r²SCAN+rVV10 predicts that a neutral Mg atom on Ga's site in 2×2-reconstructed GaN(0001) surface with N adatoms and H coverage (1.05 nm² surface cell) (remark: this method missed its lab check; the polar slab has an unscreened field) has a segregation energy, E(atomic layer 3) − E(atomic layer 5) of -0.54 eV.